Computed values

tetragonal GaAg5Sr [I-4m2, #119] / r2SCAN / ab-plane electron-phonon resistivity at 300 K 23.74 μΩ-cm / e-ph resistivity at 300 K (I ∥ c) 29.98 μΩ-cm / EPC constant λ 0.478 / electron mean free path at 300 K 7.249 nm
tetragonal AlAg [I4_1/amd, #141] / r2SCAN / ab-plane electron-phonon resistivity at 300 K 8.797 μΩ-cm / e-ph resistivity at 300 K (I ∥ c) 10.62 μΩ-cm / EPC constant λ 0.489 / electron mean free path at 300 K 9.892 nm
tetragonal NbTaGe [I4mm, #107], at the lattice parameters of TaNbSn / r2SCAN / ab-plane electron-phonon resistivity at 300 K 40.74 μΩ-cm / e-ph resistivity at 300 K (I ∥ c) 27.45 μΩ-cm / EPC constant λ 0.486 / electron mean free path at 300 K 4.974 nm
tetragonal Al4CuTi5 [P4/mmm, #123] / r2SCAN / ab-plane electron-phonon resistivity at 300 K 19.29 μΩ-cm / e-ph resistivity at 300 K (I ∥ c) 49.61 μΩ-cm / EPC constant λ 0.329 / electron mean free path at 300 K 5.418 nm